DFT results

Formula  Space group  Case  Functional  Remark  Result
ordered AlAs0.2Sb0.8 (11-20) surface  R3m  thickness t = 8.6 Å  r²SCAN+D3(BJ)  -  conduction band minimum below the vacuum level 4.20 eV
MgCd2PAs  P3m1  -  revPBE  doubtful: the gap is so narrow that the bands may be inverted  direction-averaged hole mass mh (harmonic mean) 0.450 m₀
orthorhombic LaScO3 (100) surface  -  thickness t = 5.8 Å  r²SCAN+D3(BJ)  -  conduction band minimum below the vacuum level 1.76 eV
SnGeSi4  Imm2  -  GLLB-SC  -  electron band mass 0.29 m₀